DFT results

Task: estimate the r²SCAN result for AlGa₄AsP₄ in No. 160 (remark: without LO-TO splitting).
Answer: top optical phonon 454 cm-1

Q: What does PBEsol give for HfLuSbO₆ in No. 149 (remark: without LO-TO splitting)?
A: The top optical phonon is 659 cm-1.

Q: What does r²SCAN give for Pt₄Cu in No. 87 (ε_biax = +1.6% in the (001) plane) (remark: without LO-TO splitting)?
A: The top optical phonon is 179 cm-1.

Task: estimate the PET-OMat-S (machine-learned potential) result for Al₂Cu₃Ti in No. 123.
Answer: bulk modulus 125 GPa